DFT results

Q: What does PBEsol give for substitutional tungsten on the zirconium site in B2 ZrRu (1-in-16 replacement)?
A: The density of states within about 0.4 eV of the Fermi level is 0.471 states/eV per atom.

Q: What does PBEsol give for substitutional chlorine on the oxygen site (next to 1 Al and 2 Nb) in AlNbO₄ (space group Pbcn, no. 60) (1-in-32 replacement)?
A: The substitution energy is 4.12 eV.

Q: What does PBEsol give for substitutional sulfur on the phosphorus site in a sheet of AgBiPCl (doped with 25% sulfur, biaxially strained in-plane by +1%)?
A: The height between the outermost atoms is 4.519 Å, the mean distance from the doped site to its 6 nearest neighbours is 2.764 Å and the change in area per atom is 0.000 %.

Q: What does r2SCAN give for ZnAl₃C₃ (space group R3m, no. 160)?
A: The density of states within about 0.2 eV of the Fermi level is 0.453 states/eV per atom.

Q: What does LDA give for substitutional arsenic on the tin site (site 2 of 2) in SnGe₄ (space group Cm, no. 8) (1-in-6 replacement)?
A: The substitution energy is 0.33 eV.

Task: estimate the PBE result for the HfZrSi₂ (010) surface (space group Pmc2₁, no. 26) (15.9-Å-thick slab).
Answer: surface energy 2.28 J/m2

Q: What does PET-OMat-S+D3(BJ) (machine-learned potential) give for Si₅GeN₈ (space group I4̄, no. 82)?
A: The transverse speed of sound in a polycrystal is 6.127 km/s and the elastic Debye temperature is 944.0 K.

Task: estimate the WC result for substitutional barium on the potassium site (6-fold site) in Rb₂K₂OBr₂ (space group Imm2, no. 44) (10% Ba-doped).
Answer: calculated widest gap near the Fermi level 0.758 eV and calculated gap between filled and empty levels 0.000 eV

Q: What does PBE give for the CuPt-ordered In₂PAs (112̄0) surface (4.2-Å-thick slab)?
A: The calculated band gap is 1.74 eV.

Task: estimate the PBE result for the Ag (111) surface (space group Fm3̄m, no. 225) (12.0-Å-thick slab).
Answer: surface energy 0.74 J/m2
Experiment gives Ag (Fm-3m) a mean surface energy of 1.14 J/m².

Task: estimate the PBEsol result for a neutral sulfur-site vacancy in NiS (space group P3̄m1, no. 164) (36 atoms per supercell).
Answer: density of states within about 0.4 eV of the Fermi level 0.746 states/eV per atom

Task: estimate the PBEsol result for the (110) surface of CuZr2 (space group I4/mmm) (4.5 Å film).
Answer: work function 3.97 eV